First-principles data

[rev-vdW-DF2] COOH* on CO-precovered Rh(211), 9.4 CO nm⁻², cell cross-section 1.07 nm^2 (remark: the layer rearranges into a higher form than its reference, and a lower one may exist): shortest O–Rh bond length between adsorbate and surface = 2.09 Å, shortest C–Rh bond length between adsorbate and surface = 2.02 Å, longest O-C bond length in the adsorbate = 1.31 Å, intra-adsorbate O–H bond length = 1.00 Å